Formula	Symmetry	Case	Theory	Remark	Result
LiNbCoAl	F-43m	-	SG4	-	minimum optical phonon frequency ω_min at the Γ point (imaginary modes negative) 233.4 cm^-1; photon energy at which the absorption coefficient reaches 10 μm⁻¹ 1.243 eV; optical reflectivity at a wavelength of 589 nm 69.63 %; index of refraction n for 589 nm light 5.562; Im(ñ) at 589 nm 5.495; index of refraction n for 193 nm light 1.646
monoclinic Sr6AsP2At3	C2/m, no. 12	C2/m site ordering, fraction of unlike pairs = 33%	optPBE-vdW	doubtful: it includes the strain energy of another functional's geometry	relative energy vs. the C2/m ordering with 67% heteroatomic pairs 0.387 meV atom⁻¹